polar o-Hf0.5Zr0.5O2 co-doped on the cation sublattice with Sr (3.12%) and Ta (6.25%), no applied stress, random alloy modelled by one Zr15Hf14Ta2SrO64 SQS, single-domain, axis convention: 1 the longest axis, 3 parallel to P on the fluorite-referenced branch by r²SCAN (remark: not checked against measurements) → elastic constant C11 349 GPa, elastic constant C22 387 GPa, elastic constant C33 377 GPa, elastic constant C23 127 GPa, elastic constant C13 102 GPa, elastic constant C12 135 GPa
hexagonal La2O3 (space group P-3m1, #164), complex formed by a H interstitial defect and a substitutional Si impurity at the La site (H_i–Si_La), charge 0, Cs symmetry, atom: the defect's Si, with 4 O as neighbours by r²SCAN → single-atom (Einstein) wavenumber (stiffest axis, with all other atoms held) 656 cm-1, single-atom (Einstein) wavenumber (middle axis, with all other atoms held) 653 cm-1, single-atom (Einstein) wavenumber (softest axis, with all other atoms held) 571 cm-1
amorphous SiO2 with 4.1 OH/nm², band of the bend of OH bonded to Si (mixed with the Si-O stretch of OH bonded to Si; the lower in wavenumber of 2 such; 3 modes per cell) at the reacting site after the step O-H* + HfCl4 → O-HfCl3* + HCl, simulation cell of 1.5 nm² by GGA-PBEsol (remark: not checked against measurements; one small patch, and a learned potential made the glass; the product may have lower forms) → infrared intensity (per cell, field normal to the surface) 29 km/mol
bare InAs(110), surface In atom (bonded to H and 3 As; 0.1 Å below the adsorbate-free surface's top heavy atom) beside the adsorbed product of the step H2 → H* + H* (H2 dissociates at a bond to H), coverage 0.64 per nm² by r2SCAN ΔSCF on r2SCAN+rVV10 geometries (remark: its lab check passed, but had no case like this; its calibration, in a metal, may not carry over; the product may have lower forms) → core-level In 3d5/2 binding energy (from the vacuum level of the adsorbate-free surface, calibrated to one measured line) 448.86 eV
monoclinic HfO2 (space group P2_1/c, #14), complex formed by a substitutional Si impurity at the Hf site and a substitutional Nb impurity at the Hf site (Si_Hf–Nb_Hf), charge 0, spin 1/2, about C1 symmetry, nucleus: Hf with 7 O at 2.06 to 2.24 Å, 3.42 Å from the atom with the most spin by HSE (remark: hardly checked against measurements for such a metal; the isotropic part lacks core polarization) → isotropic ¹⁷⁷Hf hyperfine coupling a 19.9 MHz, axial ¹⁷⁷Hf hyperfine coupling b (A∥ = a + 2b) -0.43 MHz
amorphous In-Ga mixed oxide with a molar In-to-Ga ratio of 1:2, In atom (with a share of the trapped electrons; neighbours O at 2.10, 2.10 and 2.17 Å; nearest metal Ga at 2.50 Å; 4.76 Å from the defect) at interstitial H (charge -1; as a hydroxyl; nearest metals Ga at 2.3 Å, Ga at 2.4 Å, Ga at 2.6 Å, Ga at 3.0 Å and In at 3.3 Å) by r²SCAN (remark: not checked against measurements; a learned potential made the glass; metals trap two of the electrons, and in HSE06 such forms are almost never as stable as charge +1; without the cell's charged background, about 0.2 eV higher per unit of positive charge; with the core hole its sign may differ) → initial-state In 1s binding-energy shift (relative to its element's mean in the defect-free film) 0.26 eV, initial-state In 1s binding-energy shift (relative to the same atom without the defect) -0.29 eV
loss of one CH3CH(CH2)CH3 ligand from adsorbed Al(CH3CH(CH2)CH3)3 to give adsorbed Al(CH3CH(CH2)CH3)2 and adsorbed CH3CH(CH2)CH3 on Al/Sc-terminated Al3Sc(111) carrying 3.4 N(CH3)2 per nm², A = 2.03 nm² by r2SCAN+rVV10//rev-vdW-DF2 (remark: the same calculation in rev-vdW-DF2 missed its lab check on clean surfaces' barriers; the layer rearranges into a higher form than its reference, and a lower one may exist; the barrier may be far too high, as the top wasn't joined to the reactant; getting through the layer probably has a higher barrier; no saddle, as the path falls straight to the products) → energy of the proposed path's top above the adsorbed reactant 0.42 eV, energy of the proposed path's top relative to the gas-phase reactant -0.06 eV
amorphous Ga-Zn mixed oxide with a molar Ga-to-Zn ratio of 5:1, O atom (bonded to 3 Ga at 1.84 to 1.93 Å) (the higher in coupling of 2 such), quenched structure 3, no defects by HSE06 on r2SCAN geometries (remark: such values missed their lab check; a learned potential made the glass) → quadrupole coupling C_Q of ¹⁷O 6.19 MHz
rhombohedral Bi2Te3, substitutional Ge impurity at the Te site (Ge_Te), Wyckoff 6c, local environment 3 × Bi and 2 × Te, avg. neighbor distance 3.36 Å by r2SCAN+rVV10 with HSE06 band edges (remark: unreliable, as a larger cell changes the relaxation energy greatly; this method missed its lab check on levels) → relaxation energy (electron capture at charge +4) 0.12 eV, mean phonon energy (electron capture at charge +4) 11 meV
one boron atom introduced into the amorphous Ta4N5 structure, in one cell, at the highest saddle of the easiest endless path, with nearby atoms N 1.44, N 1.55, Ta 2.41, Ta 2.47, Ta 2.71 Å away, without zero-point energy by r²SCAN (remark: not checked against measurements; for H in metallic glasses such barriers are mostly above the measured ones; a learned potential made the glass) → activation energy of permeation (per atom, from α-rhombohedral B) 2.07 eV
amorphous InGaZnO4 with a surface OH density of 6.9 nm⁻², reaction OH* + H2S → SH* + H2O (surface group's replacement), simulation cell of area 1.16 nm² by rev-vdW-DF2//r2SCAN+rVV10 (remark: not checked against measurements; one patch of a glass that a learned potential made) → adsorption energy before reaction (negative if bound) -0.53 eV, reaction energy (from the separated reactants to the separated products, at the best site found) -0.51 eV
IrO2 (space group P4_2/mnm, #136), substitutional Fe impurity at the Ir site (Fe_Ir), Δμ_i ≤ 0 and vacancy E_f ≥ 0 as the only bounds on the rich limits, no limits from other compounds by RPBE on r2SCAN geometries (remark: not checked against measurements) → solution energy (Ir-rich, Fe from bulk Fe) -1.33 eV, solution energy (O-rich, Fe from bulk Fe) -3.16 eV
gas-phase reaction [ZnMeI]2 → 2 ZnMeI by a collision-limit estimate on CCSD(T)//PBE0-D3(BJ) (remark: not checked against measurements) → log10 of an upper bound on the high-pressure rate constant in s⁻¹ (200 °C) 10.7, log10 of an upper bound on the high-pressure rate constant in s⁻¹ (300 °C) 11.8, log10 of an upper bound on the high-pressure rate constant in s⁻¹ (400 °C) 12.6
β-Si3N4(0001) functionalized with 6.0 NH2 and 6.0 NH per square nanometer, reaction Ta-N-H* + BCl3 → Ta-N-BCl2* + HCl (next cycle's ligand exchange; following N-H* + TaCl5 → N-TaCl4* + HCl and then N-TaCl4* + NH3 → N-TaCl3(NH2)* + HCl and then N-TaCl3(NH2)* + NH3 → N-TaCl2(NH2)2* + HCl and then N-TaCl2(NH2)2* + NH3 → N-TaCl(NH2)3* + HCl and then N-TaCl(NH2)3* + NH3 → N-Ta(NH2)4* + HCl; the grafted Ta is bonded to one NH of the surface), simulation cell of area 1.50 nm² by HSE06-D3(BJ)//r2SCAN+rVV10 with a ωB97M-V cluster correction (remark: r2SCAN+rVV10 missed its lab check on barriers) → activation barrier (from the adsorbed state) 1.07 eV, transition-state energy (relative to the separated reactants) -1.13 eV, reverse barrier (from an intermediate) 0.88 eV, overall barrier (largest rise from any state to a later one, desorption included) 1.53 eV
O vacancy plus added SH near the interface between amorphous Al2O3 and the amorphous InGaZnO4 beneath it, z = 0.6 Å into amorphous Al2O3, with z = 0 at interface 1 by TASK (remark: one site in one model; a metastable level in HSE06; the glass itself may hold the carrier; the passivant doesn't stay bonded at the defect; the defect moves or rebonds away from this site; includes a wider rearrangement of the stack; an unsure charge correction; its depth differs with its charge; the same calculation in HSE06 missed its lab check) → transition level above valence band of amorphous InGaZnO4 (+5/+4) 0.44 eV
Si diffusion along the Σ19 (116)[1-10] symmetric tilt grain boundary in bcc W by r²SCAN (remark: this method missed its lab check; may depend on the cell's width) → migration barrier of the Si interstitial or interstitialcy (along [33-1]) 4.75 eV
gas-phase dissociative electron attachment e⁻ + MnCp(CO)(SMe2) → Mn(CO)(SMe2)⁻ (rearranged) + Cp by PBE0-D3(BJ)//ωB97X-D3(BJ) (remark: not checked against measurements) → thermochemical threshold energy at 0 K 0.54 eV
H2O* on hfac-precovered Rh(211) (1.7 hfac/nm²), 1.78 nm² cell, hfac: hexafluoroacetylacetonate by rev-vdW-DF2 (remark: this method missed its lab check on clean surfaces; the layer rearranges into a lower form than its reference; the search may have missed a lower arrangement of the layer; the clean surface's cell may differ in width) → change in adsorption energy from the clean surface (positive if weaker) -0.41 eV
Mo (space group Im-3m, #229), ordered Rh-for-Mo substitution (1 per 16 Mo sites), uncharged Mo15Rh ordered cell, symmetry Pm-3m by GGA-PBEsol → mean lattice constant a (of the host's cell) 3.125 Å
In(OH)2(H2O)–AsH2 + H3O⁺(aq) (In–As acid hydrolysis, InAs cluster model), no extra explicit H2O, [etchant] = 1 M, hydrolytic pathway by LC-ωPBE-D3(BJ)/SMD//B3LYP-D4 (remark: this method missed its lab check; the change with temperature is unreliable; the metal has fewer neighbors than in many solids, so may react far more easily than its film; the metal may hold too few waters; with so few waters the barrier may be far off; ωB97M-V's barriers on metals are below measured ones) → log10 of the Eyring rate per bond in s⁻¹ (80 °C, 1 mol/L of etchant) -2.9, log10 of the Eyring rate per bond in s⁻¹ (160 °C, 1 mol/L of etchant) -0.3
the reaction Ta(NH3)Cp(CO)2* → TaCp(CO)2* + NH3* on N-terminated ε-TaN(10-11) by RPBE//rev-vdW-DF2 (remark: a bond is so stretched that an adsorbate may be little more than its pieces; a pose with a barely broken bond is lower; further bonds break past the saddle) → activation barrier from the adsorbed reactant 0.47 eV
ZrO2 (polar orthorhombic, Pca2_1) co-doped with La on 3.12% and Sc on 3.12% of cation sites, with charge-compensating vacancies on 1.56% of the O sublattice, zero external stress, random alloy modelled by one Zr30LaScO63 SQS by HSE06 on r2SCAN+rVV10 geometries (remark: not checked against measurements) → calculated band gap (counting any defect levels) 4.85 eV
α-AlF3 (01-12) surface with one additional AlF3 unit on it, reaction Al(tfac)3* → Al(tfac)3(g) (tfac = trifluoroacetylacetonate) at the added Al atom (originally bonded to 5 F), cell area 1.92 nm² by r2SCAN+rVV10 (remark: not checked against measurements; a state may be metastable) → desorption energy of the etch product 3.97 eV
Si(100)-(2×1), with one H on each dimer atom, band of the antisymmetric Hf-O stretch of O bonded to C and Hf (mixed with the O-C stretch of CH3 bonded to O; one mode per cell) at the reacting site after the step Si-H* + Hf(OMe)4 → Si-Hf(OMe)3* + MeOH, 1.2 nm² cell by GGA-PBEsol (remark: not checked against measurements; the product may have lower forms; rough, from few k-points) → infrared intensity (per cell, summed over both in-plane directions) 95 km/mol
HfZrO4 (space group Pc, #7), substitutional N impurity at the O site (N_O), at an O site coordinated by 1 Hf and 2 Zr (mean distance 2.11 Å), magnetic moment 0 μB in charge state +3 and 1 μB in charge state +2, metastable configuration in charge state +2 by HISS + one-dimensional multiphonon theory with HSE06 coupling (remark: it has rearranged away from the named sites; a lower electronic state was found; the carrier changes its orbital on the way; one vibration describes it poorly; the host also self-traps holes; such values missed their lab check badly, and real capture can be far faster) → direct multiphonon capture cross-section at 300 K (hole capture at charge +2) 3.2e-19 cm²
the gas-phase protolysis Pt(CH3O)2F4 + CH3OH → Pt(CH3O)3F3 + HF by ωB97X-D3(BJ) → Pt-F distance (reacting bond in the first reactant) 1.89 Å, Pt-F Mayer bond order (reacting bond in the first reactant) 0.74, Hirshfeld charge on the Pt in the first reactant 0.80 e, H-O distance (reacting bond in the second reactant) 0.96 Å, H-O Mayer bond order (reacting bond in the second reactant) 0.98
Os (space group P6_3/mmc, #194), Ni diffusion by exchange with a vacancy, occupying the Os lattice site, associated with a missing Os atom by PBEsol on r2SCAN geometries (remark: the same calculation in r2SCAN missed its lab check on differences between solutes) → activation energy of diffusion with equilibrium vacancies 6.12 eV, activation energy of diffusion at a fixed vacancy concentration 2.64 eV
GaAs, complex formed by a Ga vacancy and a substitutional Se impurity at the As site (V_Ga–Se_As), charge -1, spin 1/2, about Cs symmetry, nucleus: As with 4 Ga at 2.45 to 2.49 Å, 4.17 Å from the atom with the most spin, mean of 2 alike by HSE (remark: probably depends on the cell's size; the isotropic part lacks core polarization; in a test radical the isotropic part was over 25% off the all-electron value) → principal ⁷⁵As hyperfine value (smallest in size) 2.35 MHz, principal ⁷⁵As hyperfine value (middle in size) 3.26 MHz, principal ⁷⁵As hyperfine value (largest in size) 51.8 MHz
interstitial H near the HfO2/Ga-terminated GaAs(001) interface, 4.4 Å into the amorphous HfO2 from interface 2, the lower cation-terminated (001) face of GaAs against HfO2, bonded to 1 O at charge +1, bonded to 2 Hf at charge -1 by HSE (remark: one site in one model; one charge is only metastable; includes a wider rearrangement of the stack; this method missed its lab check; includes rebonding) → mass-weighted displacement ΔQ between the charge states (+1/-1) 31.3 amu^½ Å
gas-phase ligand exchange Rh(Me-amd)(CO)2 + SiH3N(CH3)2 → Rh(N(CH3)2)(CO)2 + SiH3N(C(CH3)(NCH3))(CH3), Me-amd: N,N'-dimethylacetamidinate by transition-state theory with Eckart tunneling on PW6B95-D3(BJ)//ωB97X-D3(BJ) (remark: not checked against measurements; in ωB97M-V at 300 °C it's limited by the products' separation, so only an upper bound) → log10 of the rate constant in cm³ molecule⁻¹ s⁻¹ (100 °C, high-pressure limit) -24.2, log10 of the rate constant in cm³ molecule⁻¹ s⁻¹ (200 °C, high-pressure limit) -21.1, log10 of the rate constant in cm³ molecule⁻¹ s⁻¹ (300 °C, high-pressure limit) -19.3, log10 of the rate constant in cm³ molecule⁻¹ s⁻¹ (400 °C, high-pressure limit) -18.7
perovskite SrZrO3 with 1 Al for Zr and 1 F for O in 8 formula units, lowest arrangement found, stress-free, space group P1, pseudocubic axes a ≤ b ≤ c, single domain at 0 K and fixed strain by GGA-PBEsol (remark: the same calculation in r2SCAN+rVV10 missed its lab check; the cell is polar, so this may be a frozen ferroelectric's response) → lowest principal static permittivity 28.6, middle principal static permittivity 31.5, highest principal static permittivity 45.6
a-In–Ga–Zn–O with cation ratio In:Ga:Zn = 2:3:1, O atom (bonded to 1 In, 1 Ga and 1 Zn; 3.51 Å from the defect) at interstitial H (charge +1; as a hydroxyl; nearest metals Ga at 2.4 Å, Ga at 2.6 Å, In at 2.7 Å, Ga at 2.8 Å and Ga at 3.0 Å) by LAK on r2SCAN geometries (remark: such values missed their lab check; a learned potential made the glass) → quadrupole coupling C_Q of ¹⁷O 5.26 MHz